Simulation summary

crystal	space group	functional	volume [A^3/atom]
C1 Hf4 N5 Ti2	P-3m1, #164	PW91	11.3
SnS2	Fd-3m	PBE+D3(BJ)	23.2